First-principles data

With r2SCAN+rVV10, we obtain for Sc2Ni2GaSi [#12] (remark: doubtful: it includes the strain energy of another functional's geometry) a formation energy referenced to the Imma phases of ScNiGa and ScNiSi of 8.773 meV atom⁻¹.